Calculated properties

compound & symmetry & system & theory & remark & energy of formation [eV per atom] & experiment \\
\hline
VMnO4 & Pmn2_1 & - & DFT-PBE & - & -2.0 & - \\
InScSiGeO7 & P1 & - & DFT (LDA) & - & -2.7 & - \\
SnNbS2Se2 & Cm & - & MACE-MPA-0 (machine-learned potential) & doubtful: it includes the strain energy of another functional's geometry & -0.6 & - \\
ordered PdSi0.5Ge0.5 & Pmc2_1 & - & WC & - & -0.5 & - \\
BiSb5Te9 & Cm & - & PBE+D3(BJ) & - & -0.1 & - \\
Ba2SbVO6 & Pm & - & DFT-PBEsol & - & -2.3 & - \\
AlInAsSb & Pm & - & revPBE+D3(BJ) & - & -0.1 & - \\
TaVNbN3 & P3 & - & DFT-PBE & doubtful: it includes the strain energy of another functional's geometry & -1.1 & - \\
SnPb3Se4 & Pm-3m & - & PET-OMAD-S (machine-learned potential) & - & -0.5 & - \\
TiN (titanium nitride) & - & - & WC & doubtful: it includes the strain energy of another functional's geometry & -2.2 & formation enthalpy = -80.5 kcal/mol (face-centred cubic) \\
NbZrHfN3 & P3m1 & - & DFT-r2SCAN & doubtful: it includes the strain energy of another functional's geometry & -1.7 & - \\
ordered Pt3Si0.5Ge1.5 & C2/m & - & DFT-r2SCAN & doubtful: it includes the strain energy of another functional's geometry & -0.5 & - \\
TiGeSi & C2/c & - & DFT-PBEsol & doubtful: it includes the strain energy of another functional's geometry & -0.6 & - \\
thortveitite-type Mg2As2O7 & C2/m & - & PBE+D3(BJ) & doubtful: it includes the strain energy of another functional's geometry & -1.7 & - \\
Mn3CdZn2Te6 & P312 & - & DFT-PBE & not the ground state & -0.1 & - \\
GaCsS2-mC16 & - & - & SevenNet-l3i5 (machine-learned potential) & - & -1.1 & - \\
TaTiSi4 & F222 & - & optB88-vdW & doubtful: it includes the strain energy of another functional's geometry & -0.3 & - \\
ordered Ge0.5Si0.5O2 & P2_1/c & - & DFT-r2SCAN & doubtful: it includes the strain energy of another functional's geometry & -2.4 & - \\
AlGa2N2P & Cm & - & DFT-r2SCAN & doubtful: it includes the strain energy of another functional's geometry & -0.6 & - \\
NbWS2Se2 & Cm & sheet, 1 layer & r²SCAN+rVV10 & doubtful: it includes the strain energy of another functional's geometry & -0.8 & - \\
TaW2TiSi4 & Pmm2 & - & DFT (LDA) & doubtful: it includes the strain energy of another functional's geometry & -0.3 & - \\
Hf3Ge4Si2 & C222 & - & rev-vdW-DF2 & - & -0.4 & - \\
AlSc2N3 & Cmc2_1 & - & SevenNet-l3i5 (machine-learned potential) & - & -1.6 & - \\
SrBaSi2N4 & Cmc2_1 & - & PET-MAD-S 1.6 (machine-learned potential) & - & -1.4 & - \\
TiZrS2Se2 & Pm & atomically thin sheet, 1L & PET-OMat-S (machine-learned potential) & doubtful: it includes the strain energy of another functional's geometry & -1.3 & - \\
SnTl2F6 & P-3m1 & - & PET-MAD-S 1.6 (machine-learned potential) & - & -2.5 & - \\
HgYCsS3 & Cmcm & - & DFT-r2SCAN & - & -1.5 & - \\
orthorhombic BaCl2 & Pnma & - & DFT-PBEsol & - & -2.7 & formation enthalpy = -860.8 kJ/mol (298 K) \\
In2SeS & P63mc & - & PBE+D3(BJ) & - & -0.5 & - \\
PbBr2 & R-3m & sheet, 1 layer & DFT (LDA) & doubtful: it includes the strain energy of another functional's geometry & -1.1 & - \\
ordered Rb0.5K0.5Cl & P4/mmm & - & DFT-PBE & - & -2.0 & - \\
ordered Hf0.6Zr0.4C & R-3m & - & DFT-PBE & - & -1.0 & - \\